Calculated properties

## Ag2CuSbS4 (I-42m)
r²SCAN results
rms displacement at 298 K (Ag, c): 0.149 Å
rms displacement at 298 K (Ag, perpendicular to c): 0.207 Å
rms displacement at 298 K (Cu, c): 0.151 Å
rms displacement at 298 K (Cu, perpendicular to c): 0.141 Å
rms displacement at 298 K (Sb, c): 0.104 Å
rms displacement at 298 K (Sb, perpendicular to c): 0.100 Å